Computed values

Formula  System  Theory  Remark  Defect concentration nd that lowers κL by 10% at 300 K [cm⁻³]  Defect concentration nd that lowers κL by 50% at 300 K [cm⁻³]
B1 magnesium monoxide  P on the Mg site, charge +1, no free-carrier scattering  r2SCAN + T-matrix and Boltzmann transport  this method missed its lab check on dopants that give free carriers; the defect's scattering is probably a little low  2.6e+19  4.3e+20